Computed values

clean (0001) facet of Ru, reaction Hf(NMe2)4 → C8H23HfN4* + H* (by C-H scission; Hf(NMe2)4 = tetrakis(dimethylamido)hafnium) at a full inhibitor layer of octylphosphonic acid (bound by OctPO3H2 → PC8H18O3* + ½ H2; 5.7 per nm²), 1.57 nm² slab cell, gas phase at 10 Pa by transition-state theory on r2SCAN+rVV10 (remark: not checked against measurements; a structure isn't fully relaxed; a surface atom is drawn up, over an unknown barrier; from a constrained structure, not a true saddle; with estimated vibrations) → log10 of the prefactor of the reaction from the adsorbed state in s⁻¹ (250 °C) 8.6, log10 of the rate constant of the reaction from the adsorbed state in s⁻¹ (250 °C) -84.8